Within RPBE ΔSCF on r2SCAN+rVV10 geometries, a surface Cu atom (bonded to 9 Cu, and to C and Co of the adsorbate; 0.1 Å above the adsorbate-free surface's top heavy atom; one of 6 alike) beside reacted Co2(CO)8 (split into 2 × C4CoO4 (on Cu)) on Cu(111) (clean surface) (surface coverage 1.14 nm⁻²) (remark: its lab check passed, but had no case like this; other products may be lower) is found to have a Cu 2p3/2 core-level binding energy (CLBE, Fermi-level reference, aligned to one measured peak) of 933.03 eV and a ΔEB(Cu 2p3/2) relative to the substrate line of 0.22 eV.